Calculated properties

Within r2SCAN+rVV10, the band of the Si-H stretch of SiH bonded to Ge and two Si (one mode per cell) beside the reacting site before the step Si2H6(g) → Si2H5* + H* (at two bonded surface atoms (bare Ge and bare Ge)) on H-terminated Si(110) (apart from the reaction site) (in-plane cell area of 1.3 nm²) is found to have a harmonic frequency of 2129 cm-1, a fundamental frequency in the Morse oscillator model of 2048 cm-1 and a harmonic frequency with H replaced by D of 1531 cm-1.

Within hybrid DFT (HSE06), the F–Hf complex (F_O–Hf_Al) in sapphire (aluminum(III) oxide) (charge -1, spin 1/2, about C1 symmetry, nucleus: Al with 1 F at 1.76 Å and 5 O at 1.93 to 2.01 Å, 3.01 Å from the atom with the most spin) is found to have an aluminum-27 nuclear quadrupole coupling eQV_zz/h of -4.79 MHz, a η_EFG of 0.19, a net spin within the atom's Voronoi cell of 0.071 electrons, a s-orbital spin population in the atom's PAW sphere of 0.007 electrons, a l = 1 component of the spin population in the atom's PAW sphere of 0.012 electrons and an integrated d spin density inside the atomic PAW sphere of 0.007 electrons.

Within hybrid DFT (HSE06), a Si atom (bonded to 2 O at 1.63 to 1.64 Å and 2 Si at 2.32 to 2.36 Å; 5.8 Å from the defect's centre; 0.5 Å into the Si from the Si/SiO2 interface at the channel's upper face) at interstitial H (charge -1; 2.8 Å into the amorphous SiO2 from the Si/SiO2 interface at the channel's upper face) in a stack of film of ZrO₂ on SiO₂-covered Si(001) (remark: one small model of the interface; atoms move off their sites) is found to have a ground-state intrinsic atomic orbital (IAO) charge on the silicon atom of 1.07 e.

Within hybrid DFT (HSE06), the Li–Sn complex (Li_Ga–Sn_Ga) in monoclinic gallium sesquioxide (charge 0, spin 1/2, on the Ga site with 6 O at a mean 2.00 Å and the Ga site with 6 O at a mean 2.00 Å, about C1 symmetry, nucleus: Ga with 6 O at 1.93 to 2.05 Å, 2.05 Å from the atom with the most spin) is found to have a ⁶⁹Ga quadrupolar coupling constant CQ of 19.7 MHz, a η_EFG of 0.45, a net spin within the atom's Voronoi cell of -0.006 electrons, a s-orbital spin population in the atom's PAW sphere of -0.003 electrons and a l = 1 component of the spin population in the atom's PAW sphere of -0.006 electrons.

Within rev-vdW-DF2, the band of the O-H stretch of weakly hydrogen-bonded OH bonded to Si (the higher in wavenumber of 2 such; 2 modes per cell) at the reacting site before the step O-H* + Mo(NMe2)4 → O-Mo(NMe2)3* + HNMe2 on α-cristobalite SiO2(101) with 4.9 single silanols per nm² (1.6 nm² cell) (remark: not checked against measurements) is found to have an IR intensity per cell from the dynamic dipole normal to the surface of 5.0 km/mol.

Within harmonic transition-state theory on r2SCAN+rVV10//rev-vdW-DF2, the reaction CoCp2* → Co(Cp)* + (Cp)* on Co/Si-terminated CoSi(100) precovered with 5.1 CH3 per nm² (in-plane cell area 1.56 nm²) (remark: the same calculation in rev-vdW-DF2 missed its lab check on clean surfaces' barriers; the energy of spin polarization is rev-vdW-DF2's; a lower path may have been missed; DFT didn't follow the whole path; the slab's lower magnetic state isn't used; may be too fast, as any rise to the separated fragments isn't counted; may be off by tenths of an eV, from the treatment of spin) is found to have a log10 k_fwd (s⁻¹) at 200 °C of -8.7, a log10 k_fwd (s⁻¹) at 300 °C of -4.8 and a log10 k_fwd (s⁻¹) at 400 °C of -2.1.

Within PW6B95-D3(BJ)//ωB97X-D3(BJ), the product complex for the gas-phase ligand-exchange reaction RhCl₃ + GeH₄ → RhHCl₂ + GeH₃Cl (S = 0) (remark: not checked against measurements; a ground state's spin is unsure) is found to have a ΔH_298 with respect to the isolated reactants of -177.2 kJ mol⁻¹.

Within RPBE//r2SCAN+rVV10, the removal of one surface atom as SiI4(g) on 7.5 I/nm² adsorbed on the initially bare 4H-SiC (112̄0) surface (surface area of 1.07 nm² per cell) (remark: not checked against measurements; an upper bound) is found to have a lowest-energy removal cost among the sites examined, any ligands taken off the surface of 0.04 eV.

A substitutional Mo impurity at the Ge site (Mo_Ge) in argutite (germanium(IV) oxide) (charge +1, spin 1/2, about D2h symmetry, nucleus: Mo with 6 O at 1.92 to 1.94 Å, part of the defect and with the most spin) was studied in DD-PBE0 on HSE06 geometries (remark: not checked against measurements; the sign means little, as η is near 1), where its molybdenum-95 NQCC equals -6.75 MHz.

Within hybrid DFT (HSE06), the Be–Ca complex (Be_Al–Ca_Al) in 2H-aluminium nitride (charge -1, spin 1/2, about C1 symmetry, nucleus: N with 4 Al at 1.86 to 1.90 Å, 2.82 Å from the atom with the most spin) is found to have a l = 1 component of the spin population in the atom's PAW sphere of 0.022 electrons.

Within r2SCAN+rVV10, the reaction Si-N + H2 → Si-H + H-N of one molecule with one Si-N bond in amorphous Si4O5N2 (at one 1.74 Å bond picked as typical, with the attacked Si bonded to 2 O and 2 N, and the leaving N to 3 Si at angles of 115° and 126° to the bond, with the molecule beside it, before it reacts) (remark: a learned potential made the glass) is found to have a Bader charge on the attacked Si atom of 3.20 e, a net atomic charge of the leaving N from Bader analysis of -2.33 e, an AIM charge on the attacking hydrogen atom from the reactant molecule of 0.00 e and a Bader charge of the transferred hydrogen of 0.00 e.

Within r2SCAN+rVV10, trivalent Ge center back-bonded to two Ge atoms and one O atom near the Ge(001)/Al₂O₃ interface (0.3 Å into the Ge from interface 2, the lower (001) face of Ge against Al2O3, total charge 0, reaction: Ge• + NH3 → Ge-NH2 + H) (remark: one path at one site in one model; the bonds that change differ from those named; the released atom ends up bonded, not free; not checked against measurements) is found to have a final-state energy, EFS, with the bare neutral dangling bond and NH₃ in the gas phase as the energy zero of 0.17 eV.

Within RPBE + harmonic transition-state theory on rescaled rev-vdW-DF2 geometries and vibrations, B outdiffusion at Ir(211) (stepped surface) (1.4 B/nm², subsurface (≤ 2.15 Å deep) → surface, most stable site of each) (remark: not checked against measurements; the saddle leads to a state with a displaced host atom) is found to have a log₁₀(k/s⁻¹) at 200 °C of 7.2, a log₁₀(k/s⁻¹) at 300 °C of 8.2 and a log₁₀(k/s⁻¹) at 400 °C of 8.9.

gaseous NbBr5 (name: niobium pentabromide) was studied in CCSD(T)//ωB97X-D3(BJ) (remark: not checked against measurements), where its IE_v equals 9.97 eV, its first adiabatic ionization energy (cation relaxes to a rearranged structure) equals 9.22 eV, its EA_v equals 3.05 eV, its adiabatic electron affinity equals 3.38 eV and its vertical electron detachment energy of the anion equals 3.40 eV.

Within DFT (r2SCAN), an In atom (with a share of the trapped electrons; neighbours O at 2.16, 2.21, 2.25 and 2.45 Å; nearest metal In at 2.89 Å; 2.93 Å from the defect) at interstitial H (charge -1; as a hydroxyl; nearest metals Zn at 2.4 Å, Zn at 2.9 Å, In at 2.9 Å, Zn at 2.9 Å and In at 3.0 Å) in amorphous In-Zn oxide (In:Zn = 1:3) (remark: not checked against measurements; a learned potential made the glass; it may ionize in a larger cell; metals trap two of the electrons, and in HSE06 such forms are almost never as stable as charge +1; includes a lasting rearrangement of the glass; without the cell's charged background, about 0.2 eV higher per unit of positive charge; with the core hole its sign may differ) is found to have an initial-state chemical shift of the In 1s binding energy from its mean in the defect-free film of 0.19 eV and an In 1s binding energy shift in the initial-state approximation, relative to the same atom without the defect of 0.06 eV.

A substitutional B impurity at the P site (B_P) in B3 aluminum monophosphide (uncharged, 2 unpaired e⁻) was studied in PBEsol (partly with r2SCAN force constants) + T-matrix and Boltzmann transport (remark: the same calculation in r2SCAN missed its lab check; leaves out scattering by the defect's spin or reorientation; rough, as its electronic state depends on the k-points), where its defect concentration nd that lowers κL by 10% at room temperature equals 3.3e+18 cm^-3 and its defect concentration nd that lowers κL by 50% at room temperature equals 6.2e+19 cm^-3.

an unsupported 6-cation-layer ZrO₂ (001) slab cleaved from the tetragonal P42/nmc phase (both surfaces with 1 × (2 Cl in place of one O) per 26 Å² cell each, indexed to a 3.6 Å × 3.6 Å × 5.2 Å cell) was studied in LDA on r2SCAN+rVV10 geometries (remark: not checked against measurements; the bare film is only metastable; it may have no barrier to the lower form; only metastable), where its ΔE per O → 2 Cl exchange vs. the bare slab (HCl in, H₂O out, negative if favorable) equals -0.934 eV.

a single interstitial B atom in a-W₄N (largest interstitial voids as initial sites, relaxed, arithmetic mean over sites) was studied in PBEsol on r2SCAN geometries (remark: not checked against measurements; a learned potential made the glass), where its solution energy relative to bulk B equals -0.12 eV.

Within DFT (PBEsol), Nb_3 on single-layer MoTe₂ (most stable configuration found, no reaction with the surface) (remark: the same calculation in r2SCAN+rVV10 missed its lab check; rests on an intact structure that is metastable against reacting with the surface) is found to have an energy released per atom when isolated adatoms aggregate into the cluster (positive if exothermic) of 1.94 eV and an energy required to detach a single atom from the cluster onto the bare surface as an isolated adatom of 3.53 eV.

a regular Hf atom (as a self-trapping site) near the interface of HfO2/nitrided SiO2 on Si(001) (0.5 Å into the amorphous SiO2 from interface 3, the second interface of SiO2 with HfO2, at a site bonded to 2 N + 3 O) was studied in hybrid DFT (HSE06) (remark: one site in one model), where its net spin moment, q = 0 equals 0.00 μB.

Within DD-PBE0 on HSE06 geometries, a substitutional W impurity at the Hf site (W_Hf) in o-hafnium(IV) oxide (Pca2₁) (charge -3, spin 1/2, about C1 symmetry, nucleus: Hf with 7 O at 2.06 to 2.20 Å, 3.48 Å from the atom with the most spin) (remark: hardly checked against measurements for such a metal; the electron may be partly the host's own; the isotropic part lacks core polarization) is found to have a Hf-177 isotropic HFCC of 12.6 MHz and an axial part (A∥ − A_iso)/2 of the ¹⁷⁷Hf hyperfine tensor of 0.40 MHz.

gaseous MoOBr4 (name: tetrabromooxomolybdenum) was studied in binary-encounter-Bethe (BEB) theory on G0W0 levels//ωB97X-D3(BJ) (remark: not checked against measurements), where its Maxwellian electron-impact ionization rate coefficient at Te = 2 eV equals 7.4e-16 m³/s, its Maxwellian electron-impact ionization rate coefficient at Te = 3 eV equals 6.1e-15 m³/s, its Maxwellian electron-impact ionization rate coefficient at Te = 5 eV equals 3.8e-14 m³/s and its Maxwellian electron-impact ionization rate coefficient at Te = 10 eV equals 1.8e-13 m³/s.

Within DFT (r2SCAN), an O atom (bonded to 4 In at 2.11 to 2.44 Å) in amorphous In-Zn oxide (In:Zn = 5:1) (defect-free, quenched sample 4) (remark: such values missed their lab check; a learned potential made the glass) is found to have a C_Q(¹⁷O) of 2.09 MHz and a quadrupolar asymmetry of 0.36.

The O atom (of those within 4 Å) whose 1s level changes most at an O vacancy (charge 0) in amorphous InGaZnO_x (In/Ga/Zn molar ratio 3/1/1) was studied in r2SCAN ΔSCF (remark: not checked against measurements; a learned potential made the glass; some sites may ionize in a larger cell; some sites aren't minima in HSE06; some sites include a lasting rearrangement of the glass), where its average O 1s binding energy shift of the 6 O atoms coordinated by 3 In, with respect to the O average in the defect-free film equals -0.40 eV, its mean core-level binding-energy shift ΔEB of O 1s (4 sites bonded to 3 In and 1 Ga, zero at the O average of the defect-free film) equals 0.58 eV and its avg. ΔBE(O 1s) (3 sites bonded to 1 In + 1 Ga + 2 Zn, vs. mean O BE of the defect-free film) equals 0.40 eV.